The (110) surface of CaYCu2Ga4 (Amm2) (8.9 Å film) was studied in hybrid DFT (HSE06) (remark: doubtful: it includes the strain energy of another functional's geometry), where its surface formation energy equals 1.26 J/m^2. Within DFT (PBEsol), Co$_4$NiAl$_5$(110) (No. 123) (film thickness 8.0 Å) is found to have a surface formation energy of 2.29 J/m^2.